Calculated properties

rhombohedral BaO3Ti, Sc_Ba by DD-RSH-CAM (remark: this method missed its lab check on levels) => emission bandwidth at 300 K for hole capture by a center of charge 0 0.73 eV
Si-Si bond cleavage in Si(OH)3-SiH2SiH3 (a cluster model of silicon) by F⁻ in aqueous solution, 1 M etchant, 3 more waters treated explicitly, associative channel by ωB97M-V/SMD//B3LYP-D4 (remark: this method missed its lab check) => Gibbs free energy of the reactant complex relative to the separated reactants at 25 °C 12.3 kJ mol⁻¹, Gibbs free energy change at 25 °C from the separated reactants to transition state 1 (Si-F bond-forming step) 39.1 kJ mol⁻¹, Gibbs free energy of the first intermediate (adduct) relative to the separated reactants at 25 °C 19.9 kJ mol⁻¹, free energy of the second transition state (Si–Si bond breaking) with respect to the isolated reactants at 25 °C 36.6 kJ mol⁻¹, ΔG(separated reactants → Int2) at 25 °C, with the bond cleaved and a new substituent on the central atom 9.2 kJ mol⁻¹, G_rel of the 3rd TS (H transfer, T = 25 °C, zero at separated reactants) 18.3 kJ mol⁻¹
a-In-Zn-O (cation ratio In:Zn = 1:2), In atom (bonded to 4 O and 1 H; to 5 O without the defect; 1.83 Å from the defect) at interstitial H (charge -1; as H on metal; nearest metals Zn at 1.6 Å, In at 1.8 Å, Zn at 2.3 Å, Zn at 3.3 Å and In at 3.4 Å) by DFT (r2SCAN) (remark: not checked against measurements; a learned potential made the glass; usually not the lowest form at this charge; without the cell's charged background, about 0.2 eV higher per unit of positive charge; with the core hole its sign may differ) => initial-state In 1s core-level binding energy shift relative to the In average in the defect-free film 0.03 eV, In 1s BE shift (initial state only, same atom, defective minus pristine) 0.01 eV
non-crystalline In–Ga–Zn oxide with [In]:[Ga]:[Zn] = 2:1:3, O atom (bonded to 1 In, 1 Ga and 2 Zn at 1.84 to 2.15 Å), quenched, defect-free, sample ID 7 by DFT (r2SCAN) (remark: such values missed their lab check; a learned potential made the glass) => ¹⁷O quadrupolar coupling constant C_Q -2.35 MHz, electric field gradient asymmetry parameter 0.88
the reaction Si2H6* → SiH3SiH2* + H* on Si-terminated PtSi(011) (axes b < a < c) precovered with 3.8 CH3 per nm², 1.58 nm² cell by optB88-vdW//rev-vdW-DF2 (remark: the same calculation in rev-vdW-DF2 missed its lab check on clean surfaces' barriers) => ETS − EIS, with the adsorbed reactant as initial state 0.36 eV, Ea,rev (from separately adsorbed products) 1.58 eV, transition-state destabilisation relative to the clean surface, both energies referenced to the gas (positive = less stable) -0.07 eV
HfO2 (Pca21), In on Hf's site, net spin 1 μB at charge 0 and 0 μB at charge -1 by DD-r2SCAN (remark: the same atoms are lower as another defect; the host itself traps this carrier about as well) => E(0/−) - E_VBM 1.04 eV, E_CBM - E(0/−) 5.83 eV
uncoated rutile-phase SnO2(110), ordered monolayer of the thiol C11H25NS (R-SH → RS* + H*, R = 11-aminoundecyl, H* on a surface anion), surface density 4.66 molecules per nm², 2 in each cell by rev-vdW-DF2 (remark: sensitive to the slab's thickness) => n(gauche) for the tail bonds 0 per cell, mean molecule–substrate bond count 1 per molecule, average S(molecule)–Sn(surface) bond distance 2.54 Å
F⁻ attack on a SiF3-Ge(SiH3)3 cluster representing SiGe with Si–Ge bond rupture in aqueous medium, 1 M etchant, 3 more waters treated explicitly, associative channel by r2SCAN-D4/SMD//B3LYP-D4 (remark: this method missed its lab check; in ωB97M-V/SMD it lies below a neighboring minimum, so is no barrier from that side) => G_rel of the 4th TS (H transfer, 25 °C, zero at separated reactants) -32.7 kJ mol⁻¹
amorphous In-Zn oxide (In:Zn = 1:5), O atom (neighbours Zn at 1.96 Å (which has 4 O), Zn at 2.00 Å (4 O), Zn at 2.12 Å (4 O), In at 2.24 Å (6 O)), defect-free, quenched sample 6, 1 eV broadening, energy scale calibrated to ZnO's measured peak by LAK with a full core hole on r2SCAN geometries (remark: not checked against measurements; a learned potential made the glass) => peak absorption cross section at the oxygen K edge (1st peak out of 2) 0.81 Mb, O K-edge XAS intensity at the top of peak 2 of 2 (as a cross section) 0.96 Mb
amorphous phase of GeS2, reaction Ge-S + HBr → Ge-Br + H-S of one molecule with one Ge-S bond, once the molecule has reacted with one 2.21 Å bond between the attacked Ge (bonded to 4 S) and the leaving S (bonded to 2 Ge, bond angle 99°), selected for its low transition state by r2SCAN+rVV10 (remark: a learned potential made the glass; the attacked bond doesn't fully break) => net atomic charge on the attacked Ge (Bader) 1.41 e, Bader charge on the leaving S atom -0.30 e, QTAIM charge of the molecule's Br atom -0.51 e, Bader charge of the transferred hydrogen 0.06 e
zinc-blende GaP, Te_P-N_P, charge +1, Cs symmetry, atom: the defect's N, with 4 Ga as neighbours by DFT (r2SCAN) => highest local vibrational mode (LVM) frequency with only this atom allowed to move 500 cm^-1, Einstein-oscillator wavenumber ν̃_E for one atom vibrating along its second-stiffest axis in an otherwise rigid lattice 458 cm^-1, lowest principal Einstein frequency of the atom with the rest of the lattice held fixed 458 cm^-1
Cl-doped ZnTe (F-43m, 6.25% of Te sites substituted, 1.1×10²¹ cm⁻³), ordered doping with neutral centers, lattice parameters constrained to undoped r2SCAN+rVV10 values, excluding spin-orbit coupling by LAK on r2SCAN geometries (remark: not checked against measurements) => cell volume times rms matrix element of the dopant potential between conduction states separated by 1.03 Å⁻¹ and lying 0.39 eV from the band edge 110 eV Å³